We ran r²SCAN on CdP₂ (cadmium phosphide) [P2₁/c, #14] and found that its mean distance from the Cd site to its 4 nearest neighbours is 2.587 Å.

When ordered Mg₀.₃₇₅Cd₀.₆₂₅O [Pm, #6] is calculated with GGA-PBE, the mean distance from the Cd site to its 4 nearest neighbours is 2.222 Å.

When Cd2SSe [Cm] is calculated with GGA-PBEsol, the mean distance from the Cd site to its 4 nearest neighbours is 2.582 Å.

When ordered Cd₀.₂₅Zn₀.₇₅O [Cm, #8] is calculated with GGA-PBE, the mean distance from the Cd site to its 4 nearest neighbours is 2.190 Å.

When ordered CdS₀.₂₅Se₀.₇₅ [Pm, #6] is calculated with GGA-PBEsol, the mean distance from the Cd site to its 4 nearest neighbours is 2.610 Å.

We ran r²SCAN on Cd6 S2 Se3 Te1 [P2, #3] and found that its mean distance from the Cd site to its 4 nearest neighbours is 2.686 Å.

We ran PBE+D3(BJ) on CdSnO2 [Pm] and found that its mean distance from the Cd site to its 4 nearest neighbours is 2.309 Å.

When Cd4S3Se [Pm] is calculated with r²SCAN, the mean distance from the Cd site to its 4 nearest neighbours is 2.576 Å.